Computed values

AlIr6Fe (#123), spins 120° spiral | PBEsol (remark: doubtful) | energy referenced to the calculation started from parallel spins -15.80 meV per Fe atom
Ir3Fe2 (#12), spins up-up-down | TM (remark: doubtful) | energy referenced to the calculation started from parallel spins 9.644 meV per Fe atom
Fe2Ba2O5 (#123), spins 90° spiral | PBEsol+U (remark: doubtful) | energy referenced to the calculation started from parallel spins -107.6 meV per Fe atom
Fe2B (#140), spins 120° spiral | r2SCAN (remark: doubtful) | energy referenced to the calculation started from parallel spins 268.7 meV per Fe atom
Pd2RhFe (#123), spins up-up-down | LDA (remark: doubtful) | energy referenced to the calculation started from parallel spins 32.55 meV per Fe atom
FeLaO3 (#167), spins up-up-down-down | PBEsol (remark: doubtful) | energy referenced to the calculation started from parallel spins 103.8 meV per Fe atom
TiFe2In (P4/mmm), spins 90° spiral | r2SCAN (remark: doubtful) | energy referenced to the calculation started from parallel spins 79.49 meV per Fe atom
IrFeZr2 (#123), spins up-up-down | PBEsol (remark: doubtful) | energy referenced to the calculation started from parallel spins 14.92 meV per Fe atom
L12 GaFe3, spins up-up-down | r2SCAN (remark: doubtful) | energy referenced to the calculation started from parallel spins 347.6 meV per Fe atom
RhFe4Nb (#216), spins up-up-down-down | SCAN+rVV10 (remark: doubtful) | energy referenced to the calculation started from parallel spins 286.3 meV per Fe atom
FeCoC (P2/m), spins up-down-up-down | r2SCAN (remark: doubtful) | energy referenced to the calculation started from parallel spins 84.78 meV per Fe atom
FeNa2Br4 (#65), spins 120° spiral | BLYP (remark: doubtful) | energy referenced to the calculation started from parallel spins 28.64 meV per Fe atom
Fe3W2Si (#194), spins up-up-down | LDA (remark: doubtful) | energy referenced to the calculation started from parallel spins 49.40 meV per Fe atom
Fe3VTa2 (#166), spins 120° order | LDA (remark: doubtful: it includes the strain energy of another functional's geometry) | energy referenced to the calculation started from parallel spins -10.41 meV per Fe atom
FePdSb (P4/nmm), spins up-up-down-down | HSE06 (remark: doubtful) | energy referenced to the calculation started from parallel spins 159.4 meV per Fe atom
Os2FeZrB2 (#65), spins up-up-down | HSE06 (remark: doubtful) | energy referenced to the calculation started from parallel spins 81.69 meV per Fe atom
Fe2Hf (#227), spins tetrahedral | HSE06 (remark: doubtful) | energy referenced to the calculation started from parallel spins 434.9 meV per Fe atom
FeCu2SiS4 (#31), spins up-up-down-down | HSE06 (remark: doubtful) | energy referenced to the calculation started from parallel spins -9.923 meV per Fe atom
FePd3B4 (Pmm2), spins up-up-down | PBEsol (remark: doubtful) | energy referenced to the calculation started from parallel spins -2.150 meV per Fe atom
CoFe3Ta2 (#166), spins up-up-down | r2SCAN (remark: doubtful) | energy referenced to the calculation started from parallel spins 217.6 meV per Fe atom
SnCoFeCuGe (#51), spins up-down-up-down | PBEsol (remark: doubtful) | energy referenced to the calculation started from parallel spins 42.01 meV per Fe atom
BaFeSeO6 (C2), spins 90° spiral | LDA+U (remark: doubtful) | energy referenced to the calculation started from parallel spins 51.32 meV per Fe atom
Ir2Fe (#12), spins 120° spiral | LDA (remark: doubtful) | energy referenced to the calculation started from parallel spins -1.805 meV per Fe atom
RuFe2AlC (P4/mmm), spins up-up-down | N12 (remark: doubtful) | energy referenced to the calculation started from parallel spins 6.759 meV per Fe atom